Computed values

SevenNet-l3i5 (machine-learned potential) gives ordered In$_{0.5}$Ga$_{0.5}$Sb$_{0.5}$As$_{0.5}$ [Pm] (remark: without LO-TO splitting) a highest zone-center phonon of 217 cm⁻¹. r²SCAN predicts that RuScSr$_2$O$_6$ [Fm$\bar{3}$m] (remark: not the ground state; without LO-TO splitting) has a highest zone-center phonon of 831 cm⁻¹. HSE06 predicts that CaBe2P2 [P-3m1] (on the lattice of SrBe2P2) has a theoretical smallest direct gap of 1.968 eV. PBEsol predicts that Cs3TlF4 [R3m] has an elastic constant C13 of 15.75 GPa, an elastic constant C33 of 27.00 GPa, an elastic constant C44 of 10.18 GPa, a Poisson's ratio (Hill average) of 0.318, a longitudinal speed of sound in a polycrystal of 2.436 km/s and a transverse speed of sound in a polycrystal of 1.257 km/s. r²SCAN predicts that Nb$_2$ScK$_3$O$_8$ [P$\bar{3}$m1] has a lowest optical phonon at the zone centre (negative if imaginary) of 19.98 cm⁻¹, a mean electronic relative permittivity of 3.250, a long-wavelength refractive index (mean over directions) of 1.803 and a birefringence (extraordinary less ordinary index) of 0.025. HSE06 gives ordered Ge$_{3.5}$Si$_{2.5}$C [R3m] a formation energy of 0.39 eV per atom. BLYP gives Al$_3$RhCo$_2$ [Cmmm] a formation energy of -0.74 eV per atom. MACE-MPA-0 (machine-learned potential) predicts that CsTlTaSI5 [Imm2] (remark: doubtful: it relaxed to a cell whose proportions differ from the given one's by over 8%) has a highest zone-centre vibration of the computed cell of 488.5 cm⁻¹ and an energy of mixing from Cs2TaSI5 and Tl2TaSI5 in the I4mm structure of 2.141 meV/atom. PBEsol predicts that Cs$_3$FrBr$_4$ [Cmmm] has a volume of 47.3 Å³ per atom. vdW-DF-cx predicts that SnCd$_3$S$_2$Se$_2$ [Cmmm] has a density of states within about 0.2 eV of the Fermi level of 0.148 states/eV per atom. r²SCAN predicts that TaZrO$_4$F [P222$_1$] (remark: doubtful: two programs disagree under PBEsol) has an electron effective mass of 1.59 electron masses. r²SCAN predicts that CsRb3H4Se4 [P1] has a lowest optical phonon at the zone centre (negative if imaginary) of 26.11 cm⁻¹, a mean electronic relative permittivity of 2.855 and a long-wavelength refractive index (mean over directions) of 1.690. vdW-DF3-opt1 gives Al3N2P [P31m] a hole mass (harmonic mean over directions) of 0.597 m_e. MACE-MPA-0 (machine-learned potential) gives GaAu$_2$MgCa [I$\bar{4}$m2] a formation energy of -0.62 eV per atom. r²SCAN+D3(BJ) predicts that ZrTi2SSe5 [P3m1] has a density of 5.017 g/cm³, a mean distance to the nearest neighbour of 2.568 Å, a lattice constant a of 3.605 Å, a lattice constant c of 18.05 Å and a mean distance from the Ti site to its 6 nearest neighbours of 2.538 Å. rVV10 gives Co$_4$YMg [F$\bar{4}$3m] a magnetic moment of 0.76 μB per atom. PET-OMAD-S (machine-learned potential) gives HgRb$_2$GeSe$_4$ [I$\bar{4}$2m] a formation energy of -0.69 eV per atom. HSE06 predicts that RbAlPH [P63mc] (+3% biaxial strain in the (0001) plane) has a theoretical band gap of 2.92 eV. r²SCAN predicts that Al$_2$RhNi [R3m] has a formation energy of -0.28 eV per atom. DD-RSH-CAM predicts that AuBr3 [P-1] (at 3 GPa) has a theoretical band gap of 1.55 eV. r²SCAN predicts that Lu3Y2GaN6 [P-6m2] (remark: without LO-TO splitting) has a highest zone-center phonon of 759 cm⁻¹. RPA@r²SCAN gives ScZn$_2$LiO$_4$ [I$\bar{4}$2m] a formation energy of -2.38 eV per atom. vdW-DF2 gives SrCa3S4 [P4/mmm] (+1.5% uniaxial strain along [110]) a lowest optical phonon at the zone centre (negative if imaginary) of 71.44 cm⁻¹. r²SCAN predicts that InAg$_4$La [F$\bar{4}$3m] has a volume of 21.1 Å³ per atom.